CdZn3S3Te (P3m1, #156) by DFT-HSE06 => computed minimum direct band gap 1.132 eV, harmonic average of the effective mass of holes over crystal directions 0.323 m_e
HfVGa (Imma, #74) by PET-MAD-S 1.6 (machine-learned potential) => compression modulus 118 GPa